DFT results

Calculations on one Ar atom in amorphous Si4O5N2 (at one cell's lowest site, centred 2.66 Å from the nearest atom of the undisturbed glass, closest contact Ar to O 2.81 Å) with rev-vdW-DF2 on r²SCAN+rVV10 geometries (remark: not checked against measurements; a learned potential made the glass) yield an E_sol (vs. free gas, < 0 if bound) of 0.08 eV.